Computed values

compound, case, method, remark, Al 2p3/2 XPS binding energy referred to the vacuum level of the surface before adsorption and calibrated to a single measured peak [eV]
bare α-Al2O3(0001), "surface Al atom (bonded to 3 O, and to O of the adsorbate; 0.3 Å above the adsorbate-free surface's top heavy atom) beside intact adsorbed H2O, coverage 0.73 per nm²", PBEsol ΔSCF on r2SCAN+rVV10 geometries, "its calibration, in a metal, may not carry over", 78.68